{"compound": "gas-phase ligand exchange Ru(Me-amd)2(CO)2 + SiH2Cl2 → Ru(Me-amd)Cl(CO)2 + SiH2ClN(C(CH3)(NCH3))(CH3)", "system": "Me-amd: N,N'-dimethylacetamidinate", "method": "ωB97X-D3(BJ) (ωB97X-V for some structures)", "entropy change of the reaction at 298 K and 1 bar [J/(mol K)]": 23.6}
{"compound": "gas-phase proton-transfer reaction Ta(CH3)3Cl2 + HCl → Ta(CH3)2Cl3 + CH4", "method": "ωB97X-D3(BJ)", "entropy change of the reaction at 298 K and 1 bar [J/(mol K)]": -6.7, "zero-point energy correction to the reaction enthalpy [kJ mol⁻¹]": 12.1}
{"compound": "gas-phase proton-transfer reaction Nb(CH3O)3F2 + CH3OH → Nb(CH3O)4F + HF", "method": "ωB97X-D3(BJ)", "entropy change of the reaction at 298 K and 1 bar [J/(mol K)]": -16.2, "zero-point energy correction to the reaction enthalpy [kJ mol⁻¹]": -6.1}
{"compound": "gas-phase reaction Sc(OtBu)3 + NH3 → Sc(NH2)(OtBu)2 + tBuOH", "method": "PBE0-D3(BJ)", "remark": "not checked against measurements", "entropy change of the reaction at 298 K and 1 bar [J/(mol K)]": 13}